According to DFT (r2SCAN), Ca2Ni2Rh in Immm, #71 has a plasma frequency of 3.5 eV, a Fermi velocity v_F (rms) of 0.47 ×10⁶ m/s, a logarithmic average phonon frequency ω_log of 16 meV, a coupling-weighted RMS phonon energy of 19 meV, a λ⟨ω²⟩ of 51 meV² and a λ-weighted median phonon energy of 17 meV.
According to DFT (r2SCAN), Ti3CSe in Cmcm, #63 has an a-axis plasma energy of 2.6 eV, a Drude plasma frequency along b of 2.0 eV and a plasma frequency ω_p along c of 2.7 eV.
According to DFT (PBEsol), MnCu3 in Pm-3m, #221 has a Drude plasma frequency for carriers of each spin separately of 3.2 eV, a per-spin electronic density of states D(E_F) of 0.31 per eV per atom, an EPC constant λ (each spin) of 0.24 and a transport EPC parameter in each spin channel of 0.27.
At the DFT (r2SCAN) level, tau-Zr2Ni21B6 shows a plasma frequency of 3.1 eV, a Fermi velocity v_F (rms) of 0.23 ×10⁶ m/s, a total DOS at the Fermi level (both spins) of 0.70 per eV per atom, a total e–ph coupling constant of 0.25, a transport EPC parameter of 0.25 and a median phonon energy weighted by α_tr²F(ω)/ω of 22 meV.